r²SCAN ΔSCF on HSE06 geometries gives an O atom (bonded to 2 Ga at 1.82 to 1.97 Å and 1 Al at 1.84 Å; 1.8 Å from the defect's centre; 0.3 Å into the amorphous Al2O3 from the interface) at a Ga dangling bond (backed by two As and one O) (charge +1; 0.9 Å into the GaAs from the interface) in a stack of Al2O3 on Ga-terminated GaAs(001) (remark: atoms' shifts narrowly missed their lab check; one small model of the interface) an O 1s core-level shift relative to the same atom in the defect-free structure of 0.61 eV.
RPBE predicts that Zr diffusion along the Σ5 (210)[001] symmetric tilt grain boundary in fcc Al (remark: the same calculation in r2SCAN missed its lab check) has an E_segr vs the solute in its ground-state site in bulk Al (<0 = bound) of -0.33 eV.
r²SCAN gives S_Si at the coincidence interface of tetragonal MoSi2(110) with 3C-SiC(111) terminated by Si (one solute atom per 0.71 nm², matched at 4:9 surface cells, rotated by 0.1°, SiC strained by -2% and -2.3%) (remark: not checked against measurements; an idealized interface, with no sites tried inside the SiC) an impurity segregation energy at the most favourable site with respect to a substitutional lattice site in bulk MoSi2 (negative = exothermic) of -2.03 eV.
PBEsol on HSE06 geometries gives the V_O-Ag_Zn complex in ZnO (zinc oxide) (charge 0, spin 1/2, about Cs symmetry, nucleus: Ag with 3 O at 2.33 to 2.34 Å, part of the defect and with the most spin) (remark: transition-metal guests' couplings missed their lab check; this charge is never the stable one) a ¹⁰⁷Ag dipolar hyperfine coupling T (A∥ = a_iso + 2T) of -8.91 MHz.
transition-state theory on PBEsol with r²SCAN+rVV10's prefactor predicts that a single Nb adatom on Cu(110) (remark: the same calculation in r2SCAN+rVV10 missed its lab check on barriers; the adatom is metastable, as it's lower once it enters or rearranges the surface; functionals disagree on its spin; only a scale, as the barrier is under 3 kT) has a per-path rate constant for hopping in the lowest-barrier direction at 250 °C of 1.1e+11 s⁻¹ and a per-path rate constant for hopping in the lowest-barrier direction at 400 °C of 2.1e+11 s⁻¹.
RPBE//rev-vdW-DF2 gives MoBr4* → MoBr3* + Br* on Cl-precovered, Si-terminated tetragonal MoSi2(112) (8.1 Cl/nm²) (1.24 nm² cell) (remark: the layer has a lower arrangement that the search missed; the saddle has no imaginary mode on a rigid slab; the surface itself rearranges; the layer rearranges into a higher form than its reference, and a lower one may exist; may include a further rebuilding of the surface; it binds differently on the clean surface) a change in apparent activation energy relative to the clean surface, both measured from the gas phase of 5.15 eV.
ωB97M-V//ωB97X-D3(BJ) predicts that the gas-phase dissociative ionization e⁻ + NbF5(NHMe2) → NbF4(NHMe2)⁺ + F + 2 e⁻ (remark: not checked against measurements) has a thermochemical threshold Eth(0 K) of 12.39 eV.
rev-vdW-DF2 gives the band of the Al-O stretch of OH bonded to Al (2 modes per cell) at the reacting site after the step O-H* + HfCl4 → O-HfCl3* + HCl on AlN(10-10) with OH and H coadsorbed one per site on all first-layer Al and N atoms respectively (0.9 nm² cell) (remark: the product may have lower forms) a harmonic band position averaged over modes with intensities as weights of 794 1/cm.
G0W0@ωB97X-D3(BJ)//ωB97X-D3(BJ) predicts that gaseous Sb(iPr)Cl2 (name: dichloro(isopropyl)antimony) (remark: not checked against measurements) has a vertical ionization energy from occupied level 2 (counted from the HOMO, degenerate levels as one) of 11.3 eV, a vertical ionization energy from occupied level 3 (counted from the HOMO, degenerate levels as one) of 11.6 eV, a vertical ionization energy from occupied level 4 (counted from the HOMO, degenerate levels as one) of 12.1 eV, a vertical ionization energy from occupied level 5 (counted from the HOMO, degenerate levels as one) of 12.4 eV, a vertical ionization energy from occupied level 6 (counted from the HOMO, degenerate levels as one) of 12.8 eV and a vertical ionization energy from occupied level 7 (counted from the HOMO, degenerate levels as one) of 13.4 eV.
rev-vdW-DF2 gives the reaction Ni(Me-amd)2* + O* → Ni(Me-amd)* + CH3NC(CH3)(O)NCH3* on Ni(111) (Me-amd: N,N'-dimethylacetamidinate) (remark: this method missed its lab check; only an estimate, as no saddle converged) a transition-state energy relative to the separately adsorbed reactants of 2.71 eV.
HSE gives interstitial H near the HfO2/Si(001) interface (6.9 Å into the amorphous HfO2 from interface 2, the lower (001) face of Si against HfO2, bonded to 1 O at charge +1, bonded to 2 Hf at charge -1) (remark: one site in one model) a shortest bond distance from the H atom, to a neighbouring Hf, charge state -1 of 1.877 Å.
PBEsol on rescaled r²SCAN geometries gives the C-N interstitial pair in RuAl (ruthenium aluminide) in Pm-3m (CsCl type structure, 108-site supercell, 3.02 Å apart, sharing 2 host neighbours, C beside 2 Al and 4 Ru, N beside 2 Al and 4 Ru) (remark: not checked against measurements) an E_bind (> 0 attractive, < 0 repulsive) of -0.143 eV.
PBEsol ΔSCF on r²SCAN+rVV10 geometries predicts that a Cl atom (bonded to 3 Mo of the surface) of the adsorbed product of the step MoO2Cl2 → MoO2Cl* + Cl* on Mo(110) surface with a 1/2 ML (2×1) oxygen overlayer in threefold sites (coverage 0.89 per nm²) (remark: not checked against measurements; the product may have lower forms) has a BE(Cl 2p3/2) + Φ(adsorbate-free surface) − BE(Cl 2p3/2, Cl bonded to Mo in MoO2Cl2 gas) of -2.44 eV.
rev-vdW-DF2 gives the band of the O-H stretch of hydrogen-bonded OH bonded to Si (mixed with the O-H stretch of hydrogen-bonded OH bonded to Ge; the lower in wavenumber of 2 such; one mode per cell) at the reacting site before the step Ge-O-H* + HfCl4 → Ge-O-HfCl3* + HCl (earlier: GeCl4 binds at O-H and loses Cl as HCl, then H2O replaces the grafted group's Cl with OH, releasing HCl (three times)) on hydroxylated (101) face of α-cristobalite SiO2 with 4.9 OH nm⁻² present as single silanols (1.6 nm² cell) (remark: not checked against measurements) an IR intensity per cell with the field normal to the surface of 93 km/mol.
r²SCAN + T-matrix and Boltzmann transport gives a substitutional erbium atom in diamond (carbon) (charge +1, no free-carrier scattering, 1e20 defects/cm³) (remark: this method missed its lab check on dopants that give free carriers; may not be converged in the phonon mesh; rough, as its electronic state depends on the k-points; its structure depends on the supercell's size) a phonon thermal conductivity at 300 K with the defect's mass mismatch but unchanged force constants of 500 W m⁻¹ K⁻¹ and a LTC at 300 K with the defect modelled solely by changes in interatomic force constants of 421 W m⁻¹ K⁻¹.
r²SCAN gives CuAl2 (copper dialuminide) in I4/mcm (C16 structure, in tension along [100], other stresses relaxed) (remark: not checked against measurements) an ε_eng at peak tensile stress of 11.2 %.
HSE predicts that Ti_Al in AlAs (aluminum arsenide) (in its lowest form at each charge) (remark: not checked against measurements) has an isotropic elastic dipole in charge state -1 with the Fermi level at the VBM (positive for lattice expansion) of 4.4 eV.
PBEsol ΔSCF on HSE06 geometries predicts that a Si atom (bonded to 3 N at 1.74 to 1.77 Å and 1 Se at 2.19 Å; bonded to the added Se; 6.0 Å into the amorphous Si3N4 from the other interface) at an N dangling bond (backed by two Si) with Se in place of the N (charge 0; 5.6 Å into the amorphous Si3N4 from the interface) in a stack of SiO2/Si3N4 interface (remark: atoms' shifts narrowly missed their lab check; one small model of the interface; the frozen core made Si's shifts 12% too large in test molecules) has a ΔBE(Si 2p) vs. the interior mean of defect-free amorphous Si3N4 of 0.12 eV, a ΔE_init(Si 2p) relative to the mean binding energy inside defect-free a-Si3N4 of 0.38 eV and a final-state contribution to the Si 2p core-level shift relative to the mean line inside defect-free amorphous Si3N4 of -0.26 eV.
PBEsol on HSE06 geometries gives the Y_Zr-Y_Zr complex in monoclinic zirconium dioxide (charge -1, spin 1/2, about C1 symmetry, nucleus: Zr with 7 O at 2.06 to 2.24 Å, 2.12 Å from the atom with the most spin) (remark: this charge is never the stable one; the isotropic part is numerically unsure by about 3 MHz; the isotropic part lacks core polarization) a ⁹¹Zr isotropic hyperfine coupling constant of 8.25 MHz.
r²SCAN predicts that Hg_Si in 4H-silicon carbide (4H polytype, charge -2, on the Si site with 4 C at 1.89 to 1.90 Å, atom: Si with 4 C at 1.81 to 1.91 Å, 3.1 Å from the defect) has a ground-state q_Bader(Si) of 2.75 e and a defect-induced change in the Bader charge on silicon of 0.02 e.
r²SCAN on HSE06 geometries gives C on O's site in bixbyite In2O3 in Ia-3 (charge +3, spin 1/2, about C1 symmetry, nucleus: In with 5 O at 2.09 to 2.14 Å, 3.64 Å from the atom with the most spin) (remark: this charge is never the stable one; the isotropic part lacks core polarization) a ¹¹⁵In isotropic hyperfine constant of 86.7 MHz and a b(¹¹⁵In) (A∥ = a + 2b) of 0.82 MHz.
HSE06 ΔSCF on r²SCAN+rVV10 geometries gives a surface Hf atom (bonded to 6 O, and to Cl of the adsorbate; 1.2 Å below the adsorbate-free surface's top heavy atom) beside intact adsorbed TaCl5 on clean monoclinic HfO2(001) slab (coverage 0.95 per nm²) (remark: its lab check passed, but had no case like this; the surface is metastable, as it has a lower form; at best metastable, as a reacted form is lower; less sure for a transition metal in a compound) a ΔEB(Hf 4f7/2) relative to the substrate line of 0.33 eV.
rev-vdW-DF2//r²SCAN+rVV10 gives the initially bare hexagonal La2O3(0001) surface with 2 Cl in place of each of 5.8 O per nm² (1.20 nm² cell) (remark: a rebuilt layer, which a real surface needn't reach) an E_vac(modified) − E_vac(unmodified), each relative to the potential deep in the slab of 1.12 eV.
PBE0-D3(BJ)//ωB97X-D3(BJ) predicts that the post-reaction complex of the ligand exchange InHF2 + AlH3 → InH2F + AlH2F in the gas phase (singlet) (remark: not checked against measurements) has an enthalpy change from the free reactants at 298 K of -338.0 kJ mol⁻¹.